First-principles data

According to PBEsol, Ru2PtAl3 in P4/mmm (remark: doubtful) has an e-ph coupling constant of 0.234.